Calculated properties

Compound; Case; Method; Remark; Result
CH3N adsorbed on Ru(0001); -; optB88-vdW//rev-vdW-DF2; the same calculation in rev-vdW-DF2 missed its lab check; formation energy relative to CH4(g), NH3(g) and H2(g) -0.17 eV
interstitial H in amorphous InGaZnO4 (cooled at 3 K/ps); mean over sites, Fermi level at the conduction band minimum, against ½H2; DFT (r2SCAN); "a learned potential made the glass; not checked against measurements; some of its traps are shallow in r2SCAN, and may ionise in a larger cell"; ΔEf (charge -1) 1.05 eV
BOC(CH3)(CHC(CH3)(O)) adsorbed on Ir(111); -; rev-vdW-DF2; "this method missed its lab check; some starts fell apart, so it may be short-lived"; energy of formation from BH3(g), H2O(g), CH4(g) and H2(g) 1.76 eV
RhH(PF3) adsorbed on Rh(111); -; optB88-vdW//rev-vdW-DF2; "the same calculation in rev-vdW-DF2 missed its lab check; a ligand is bound by another atom than usual"; formation energy taking Rh(s), HF(g), PH3(g) and H2(g) as the reference states -2.47 eV
Mo(OH)Cl4/Mo(321); -; optB88-vdW//rev-vdW-DF2; "the same calculation in rev-vdW-DF2 missed its lab check; some starts fell apart, so it may be short-lived"; formation energy taking Mo(s), HCl(g), H2O(g) and H2(g) as the reference states -7.65 eV
CH3C(CH3)NCHC/NiSi2(111) (Si-terminated); -; optB88-vdW//rev-vdW-DF2; the same calculation in rev-vdW-DF2 missed its lab check; formation energy relative to CH4(g), NH3(g) and H2(g) 5.65 eV
RuCl(CO) adsorbed on the Al-terminated RuAl(100) surface pre-covered by 5.6 C nm⁻²; lateral cell area: 1.07 nm²; RPBE//rev-vdW-DF2; "the same calculation in rev-vdW-DF2 missed its lab check on clean surfaces; the surface itself rearranges; the layer rearranges into a higher form than its reference, and a lower one may exist"; "formation energy w.r.t. Ru(s) + CH4(g) + H2O(g) + HCl(g) + H2(g) 0.78 eV; change in adsorption energy relative to the clean surface (positive = weaker binding) 0.32 eV"